{"compound": "CaLa3AlSi5", "space_group": "Amm2, orthorhombic", "method": "r2SCAN", "largest atom-resolved magnetic moment [μ_B]": 0.08, "magnetization [T]": 0.02, "magnitude of the spin polarization at the Fermi level [%]": 1, "FM stabilisation energy against the most favourable competing order [meV per magnetic atom]": 15}
{"compound": "UCu4Al8", "space_group": "I4/mmm, tetragonal", "method": "r2SCAN", "largest atom-resolved magnetic moment [μ_B]": 2.47, "magnetization [T]": 0.00, "magnitude of the spin polarization at the Fermi level [%]": 0.0, "FM stabilisation energy against the most favourable competing order [meV per magnetic atom]": -24}